Computed values

| Compound | Space group | System | Theory | Remark | Defect formation energy [eV] |
|---|---|---|---|---|---|
| Ge9Si5 | Cm, no. 8 | neutral Si-site vacancy (V_{Si}) (site 4 of 5), 42-atom simulation cell, Si-rich chemical potentials | HSE06 | doubtful: it includes the strain energy of another functional's geometry | 3.86 |
| Mg4Rh3Ni | R-3m, no. 166 | neutral Rh-site vacancy (V_{Rh}) (8-fold site), 32-atom host supercell, chemical potentials taken from the elemental phases | HSE06 | doubtful: it includes the strain energy of another functional's geometry | 1.34 |
| Y2ZrZn3 | P-3m1 | neutral Y vacancy, 36-atom cell, from the pure elements | PBEsol | - | 1.95 |
| Zr2PtGa2 | P4/mbm | neutral Zr-on-Ga antisite, 30-atom cell, from the pure elements | r2SCAN | - | 2.84 |